| Formula | Case | Functional | Remark | Result |
|---|---|---|---|---|
| HI* → H* + I* on Cl-precovered Ru(0001) (6.9 Cl/nm²) | 1.02 nm² cell | harmonic transition-state theory on RPBE//rev-vdW-DF2 | the reactant is unbound in this method, so this means little | lg(k_fwd/s⁻¹) at 200 °C 11.0; lg(k_fwd/s⁻¹) at 300 °C 11.4; lg(k_fwd/s⁻¹) at 400 °C 11.7 |
| reaction Ni(iPr-dad)2* → Ni(CH3CH(CH3)NCHCHNC(CH3)CH3)(iPr-dad)* + H* on Ni(111) | iPr-dad: 1,4-diisopropyl-1,4-diazabutadiene | harmonic transition-state theory on optB88-vdW//rev-vdW-DF2 | the same calculation in rev-vdW-DF2 missed its lab check on barriers; the barrier may be far too high, as the path may not begin at the reactant's lowest pose | lg(k_fwd/s⁻¹) at 200 °C 6.8; lg(k_fwd/s⁻¹) at 300 °C 8.0; lg(k_fwd/s⁻¹) at 400 °C 8.9; log₁₀ of the surface reaction probability per collision from the gas phase at 300 °C 0.0 |
| Ir(acac)2* + O* → Ir(acac)* + CH3C(O)2CHC(CH3)O* step on iridium (100) | acac: acetylacetonate | harmonic transition-state theory on RPBE//rev-vdW-DF2 | the saddle is only one stage's, and another may be higher; the barrier may be too low, as DFT didn't follow the whole path; the barrier may be far too high, as the path may not begin at the reactant's lowest pose; DFT didn't follow the whole path; the saddle is mainly another motion than the bond's breaking | log10 of the forward rate constant in s⁻¹ at 200 °C, per site at unit coverages -1.8; log10 of the forward rate constant in s⁻¹ at 300 °C, per site at unit coverages 0.7; log10 of the forward rate constant in s⁻¹ at 400 °C, per site at unit coverages 2.4; lg(k_rev/s⁻¹) at 300 °C, site-normalised, unit coverages 4.4 |
| reaction Al(CH3)(Cp)* → Al(CH3)* + (Cp)* on Al/Cu-terminated θ-CuAl2(101) | - | harmonic transition-state theory on rev-vdW-DF2 | this method missed its lab check on barriers | lg(k_fwd/s⁻¹) at 200 °C 10.4; lg(k_fwd/s⁻¹) at 300 °C 10.7; lg(k_fwd/s⁻¹) at 400 °C 11.0; lg(k_rev/s⁻¹) at 300 °C, site-normalised, unit coverages 10.0 |